DFT results

Formula & Space group & Case & Functional & E_f [eV atom⁻¹] \\
\hline
ordered ZrS1.5Se0.5 & - & 2D sheet & PBEsol & -1.53 \\
NbCu & No. 166 & - & PBEsol & 0.25 \\